rev-vdW-DF2 gives the reaction Ni(Me-amd)2* → Ni(Me-amd)* + Me-amd* on Ni/Si-terminated NiSi(111) precovered with 7.8 Ni per nm² (1.54 nm² cell, Me-amd: N,N'-dimethylacetamidinate) (remark: the saddle has no imaginary mode on a rigid slab) a Ni-N separation at the saddle point for the dissociating bond of 2.18 angstrom, a net adsorbate charge at the transition state from Bader analysis of -1.01 e and a zero-point vibrational energy correction to the forward reaction barrier of -0.01 eV.